Simulation summary

According to r2SCAN+rVV10, high quartz (SiO2) (-1.6% biaxial strain in the (0001) plane) has a strain energy per atom of 3.495 meV/atom and a half-trace of the in-plane stress tensor (compression negative) of -2.365 GPa.
According to GGA-PBE, Ge1 N1 Na1 O1 [Pca21, No. 29] (+3% shear strain between [001] and [010]) has a strain energy per atom of 1.541 meV/atom and a shear stress of 1.198 GPa.
At the GGA-PBE level, ordered Cd0.5Hg0.5Se [P3m1, No. 156] (+0.5% biaxial strain in the (0001) plane) shows a strain energy per atom of 0.332 meV/atom and a half-trace of the in-plane stress tensor (compression negative) of 0.368 GPa.
At the SevenNet-0 (machine-learned potential) level, Na1 O2 V1 [C2/m, No. 12] (+1% biaxial strain in the (001) plane, other dimensions held) shows a strain energy per atom of 1.870 meV/atom and a half-trace of the in-plane stress tensor (compression negative) of 2.663 GPa.
According to GFN1-xTB (tight binding), ordered Sn0.25Si0.25Ge0.5 [Cm, No. 8] (+1% uniaxial strain along [100]) has a strain energy per atom of 0.687 meV/atom and a uniaxial stress σ (positive in tension) of 0.867 GPa.
According to EAM (force field), Fe2 Ni1 Pt1 [Pmmm, No. 47] (+4.5% biaxial strain in the (010) plane, other dimensions held) has a strain energy per atom of 46.16 meV/atom and a half-trace of the in-plane stress tensor (compression negative) of 12.59 GPa.
At the GGA-PBEsol level, K2NaAlF6 [Fm-3m] (+2% biaxial strain in the (111) plane) shows a strain energy per atom of 2.931 meV/atom and a half-trace of the in-plane stress tensor (compression negative) of 1.698 GPa.
According to MACE-MPA-0 (machine-learned potential), hcp Ni (-1.6% uniaxial strain along [1-100]) has a strain energy per atom of 2.087 meV/atom and a uniaxial stress σ (positive in tension) of -3.823 GPa.
At the PET-MAD-S 1.6 (machine-learned potential) level, Co1 Ge2 Ni3 Si2 [Pm, No. 6] (+3% biaxial strain in the (001) plane) shows a strain energy per atom of 15.51 meV/atom and a half-trace of the in-plane stress tensor (compression negative) of 6.213 GPa.
According to MACE-MPA-0 (machine-learned potential), K3 Nb2 O9 Ta1 [P4mm, No. 99] (+1% uniaxial strain along [110]) has a strain energy per atom of 0.934 meV/atom and a uniaxial stress σ (positive in tension) of 2.217 GPa.
According to r²SCAN, O5 W1 Zr1 [Pm, No. 6] (+2% biaxial strain in the (001) plane, other dimensions held) (remark: doubtful) has a strain energy per atom of 11.54 meV/atom.
According to PET-OMAD-S+D3(BJ) (machine-learned potential), HfCl4 [P2/c] (+1% uniaxial strain along [001]) has a strain energy per atom of 0.295 meV/atom and a uniaxial stress σ (positive in tension) of 0.360 GPa.
At the GFN1-xTB (tight binding) level, C1 N4 Si2 [P21/m, No. 11] (+2% uniaxial strain along [010], other dimensions held) shows a strain energy per atom of 4.855 meV/atom and a uniaxial stress σ (positive in tension) of 8.128 GPa.
At the GGA-PBE level, orthorhombic CaH2 (-2.4% biaxial strain in the (010) plane, other dimensions held) shows a strain energy per atom of 5.055 meV/atom and a half-trace of the in-plane stress tensor (compression negative) of -2.953 GPa.
At the r²SCAN level, Al2AsSb [P-4m2] (-1% biaxial strain in the (001) plane) shows a strain energy per atom of 1.699 meV/atom and a half-trace of the in-plane stress tensor (compression negative) of -1.052 GPa.
At the PET-OMat-S (machine-learned potential) level, Fe1 Mn1 Ni1 Pt1 [Pmmm, No. 47] (-3% uniaxial strain along [100]) shows a strain energy per atom of 4.001 meV/atom and a uniaxial stress σ (positive in tension) of -3.326 GPa.
According to PET-OMAD-S+D3(BJ) (machine-learned potential), ordered MoS0.5SeTe0.5 [Cm, No. 8] (+1.2% uniaxial strain along [001]) has a strain energy per atom of 1.352 meV/atom and a uniaxial stress σ (positive in tension) of 1.948 GPa.
According to SevenNet-0 (machine-learned potential), Mg2GeSiO6 [R3] (+2% biaxial strain in the (0001) plane, other dimensions held) has a strain energy per atom of 11.46 meV/atom and a half-trace of the in-plane stress tensor (compression negative) of 9.209 GPa.
At the SevenNet-l3i5 (machine-learned potential) level, Bi1 Nd2 O2 [I4/mmm, No. 139] (+1% biaxial strain in the (001) plane) shows a strain energy per atom of 2.206 meV/atom and a half-trace of the in-plane stress tensor (compression negative) of 1.524 GPa.
According to MACE-MPA-0+D3(BJ) (machine-learned potential), CdGa2S4 [Fd-3m] (+1.2% uniaxial strain along [001]) has a strain energy per atom of 0.268 meV/atom and a uniaxial stress σ (positive in tension) of 0.359 GPa.
At the PET-OMAD-S (machine-learned potential) level, monoclinic HfO2 (+1.5% uniaxial strain along [010]) shows a strain energy per atom of 1.909 meV/atom and a uniaxial stress σ (positive in tension) of 3.764 GPa.
According to GGA-PBE, O5 S1 Ti1 [Pnma, No. 62] (+4.5% shear strain between [100] and [001]) has a strain energy per atom of 2.852 meV/atom and a shear stress of 1.599 GPa.
At the MACE-MPA-0 (machine-learned potential) level, Co1 Fe7 Ni5 Pd1 [P4mm, No. 99] (-1.5% biaxial strain in the (001) plane, other dimensions held) shows a strain energy per atom of 6.122 meV/atom and a half-trace of the in-plane stress tensor (compression negative) of -5.753 GPa.
At the EAM (force field) level, Fe2 Ni5 Pt1 [P4/mmm, No. 123] (-0.5% uniaxial strain along [001]) shows a strain energy per atom of 0.073 meV/atom and a uniaxial stress σ (positive in tension) of -0.400 GPa.
At the GGA-PBEsol level, Al2 Nb1 Ni9 [P4/mmm, No. 123] (-0.75% uniaxial strain along [100]) shows a strain energy per atom of 0.428 meV/atom and a uniaxial stress σ (positive in tension) of -1.341 GPa.
According to GFN1-xTB (tight binding), a sheet of Mo3 S1 Se5 (+1.5% biaxial strain in its plane) has a strain energy per atom of 4.322 meV/atom and an avg. in-plane σ2D (tension > 0) of 1.385 N/m.
At the CHGNet 0.3.0 (machine-learned potential) level, a sheet of Cl1 Cr1 P1 (+3% uniaxial strain in its plane, at right angles to a shortest lattice vector, other dimensions held) shows a strain energy per atom of 2.333 meV/atom and a uniaxial membrane stress (negative in compression) of 0.682 N/m.
According to SevenNet-0 (machine-learned potential), Co2 Ni1 Ru1 Si8 [R3m, No. 160] (-4.5% uniaxial strain along [11-20], other dimensions held) has a strain energy per atom of 15.70 meV/atom and a uniaxial stress σ (positive in tension) of -8.569 GPa.
According to PET-OMAD-S (machine-learned potential), TaW4CN4 [P-6m2] (+3% biaxial strain in the (0001) plane, other dimensions held) has a strain energy per atom of 41.72 meV/atom and a half-trace of the in-plane stress tensor (compression negative) of 20.42 GPa.
At the SevenNet-l3i5 (machine-learned potential) level, ScCu3In2O6 [C2/m] (+1% uniaxial strain along [010]) shows a strain energy per atom of 0.495 meV/atom and a uniaxial stress σ (positive in tension) of 1.136 GPa.
At the PET-OMat-S (machine-learned potential) level, a sheet of Bi2S3 (+2% biaxial strain in its plane) shows a strain energy per atom of 2.251 meV/atom and an avg. in-plane σ2D (tension > 0) of 0.388 N/m.
At the GGA-PBEsol level, ordered Sn0.5Ge0.5Se2 [P21/c, No. 14] (+1.6% uniaxial strain along [010]) shows a strain energy per atom of 0.314 meV/atom and a uniaxial stress σ (positive in tension) of 0.247 GPa.